DFT results

cubic intermetallic ZrAgAu4 in F-43m, No. 216 by MACE-MPA-0 (machine-learned potential) → bulk modulus 132 GPa
rhombohedral gallium carbide Ga4C3 in R-3m, No. 166 by r2SCAN+D3(BJ)-ATM → volume 12.2 Å³ per atom